Computed values

| compound | system | theory | remark | reaction threshold energy from thermochemistry at 0 K [eV] |
|---|---|---|---|---|
| the gas-phase dissociative electron attachment e⁻ + TiCl3(NC4H8) → TiCl3⁻ + NC4H8 | ligand: pyrrolidino | ωB97M-V//ωB97X-D3(BJ) | not checked against measurements | 0.72 |
| gas-phase dissociative electron attachment e⁻ + InMe3(CO) → InMe2(CO) + CH3⁻ | - | CCSD(T)//ωB97X-D3(BJ) | not checked against measurements | 2.73 |
| gas-phase dissociative electron attachment e⁻ + Ir(MeCp)(C2H4)2 → Ir(MeCp)(C2H4)⁻ + C2H4 | - | r2SCAN-D4//ωB97X-D3(BJ) | not checked against measurements | 1.31 |
| dissociative electron attachment to gas-phase TeF5 yielding F⁻ and TeF4 | - | CCSD(T)//ωB97X-D3(BJ) | not checked against measurements | -1.62 |
| gas-phase dissociative electron attachment e⁻ + nPrCHO → CH3CH2CH2CO⁻ + H | parent molecule: butanal | r2SCAN-D4//ωB97X-D3(BJ) | not checked against measurements | 3.33 |
| gas-phase dipolar dissociation e⁻ + Ir(N2) → N2⁺ + Ir⁻ + e⁻ | - | r2SCAN-D4//ωB97X-D3(BJ) | not checked against measurements | 15.29 |
| gas-phase electron-impact dissociative ionization ReI5 + e⁻ → I⁺ + ReI4 + 2e⁻ | - | PBE0-D3(BJ)//ωB97X-D3(BJ) | not checked against measurements; includes a large, rough spin-orbit shift | 11.91 |
| dissociative electron attachment to gas-phase CrOF3 yielding CrF3⁻ + O | - | CCSD(T)//ωB97X-D3(BJ) | not checked against measurements; a large triples correction | 1.71 |
| gas-phase electron-impact dissociative ionization CH2Cl2 + e⁻ → Cl⁺ + CH2Cl + 2e⁻ | - | CCSD(T)//ωB97X-D3(BJ) | - | 16.21 |
| the gas-phase dissociative electron attachment e⁻ + SiCl(SH) → Si(SH) + Cl⁻ | - | r2SCAN-D4//ωB97X-D3(BJ) | not checked against measurements | 0.73 |
| dissociative electron ionisation of an isolated Rh(CO)(N2) molecule into Rh(N2)⁺, neutral CO and 2 outgoing electrons | - | PBE0-D3(BJ)//ωB97X-D3(BJ) | not checked against measurements | 9.55 |
| electron-impact ion-pair formation from gas-phase WH2Cl4 giving WHCl4⁺ and H⁻ | - | CCSD(T)//ωB97X-D3(BJ) | not checked against measurements | 9.45 |
| gas-phase dissociative ionization e⁻ + Mo(NtBu)2Cl2 → Mo(NtBu)2Cl + Cl⁺ + 2 e⁻ | - | r2SCAN-D4//ωB97X-D3(BJ) | not checked against measurements | 17.35 |
| the gas-phase dissociative electron attachment e⁻ + GaF2(NH2) → GaF2 + NH2⁻ | - | ωB97M-V//ωB97X-D3(BJ) | not checked against measurements | 3.02 |
| gas-phase ion-pair formation e⁻ + GeMeBr2 → GeBr2⁻ + CH3⁺ + e⁻ | - | CCSD(T)//ωB97X-D3(BJ) | not checked against measurements | 9.47 |
| gas-phase dissociative ionization e⁻ + SiH2(SMe) → SiH(SMe)⁺ + H + 2 e⁻ | - | B2GP-PLYP-D3(BJ)//ωB97X-D3(BJ) | not checked against measurements | 10.60 |